First-principles data

DFT (PBEsol) run on Lu-doped tetragonal (P42/nmc) ZrO2 with Lu on 12.5% of cation sites and compensating vacancies on 3.12% of O sites, zero stress, one Zr28Lu4O62 special quasirandom structure (SQS) (remark: not checked against measurements) finished: calculated band gap Eg (counting any defect levels) = 3.7 eV
DFT-LDA run on wurtzite GaN with Ca on 4.17% of the cation sites and Ti on 4.17% of the cation sites, stress-free, one quasi-random Ga44Ca2Ti2N48 cell (remark: the same calculation in HSE06 missed its lab check) finished: calculated band gap Eg (counting any defect levels) = 2.1 eV